Si(100)-(2×1), with one OH and one H on each dimer, and every OH on the same side of the row, Hf atom (in Cl3Hf; bonded to 3 Cl, and to 2 O of the surface) of the adsorbed product of the step O-H* + HfCl4 → O-HfCl3* + HCl, coverage 0.85 per nm² | HSE06 ΔSCF on r2SCAN+rVV10 geometries (remark: not checked against measurements; the product may have lower forms; less sure, as electrons probably drifted into a level that the hole pulls down; less sure for a transition metal in a compound) | XPS chemical shift of Hf 4f7/2 vs. Hf bonded to 4 Cl in HfCl$_{4}$(g) -2.65 eV